Computed values

Calculations on the CeRu4Sn6 (1 0 0) surface in I-42m (thickness t = 10.3 Å) with r²SCAN yield a work function Φ of 4.26 eV.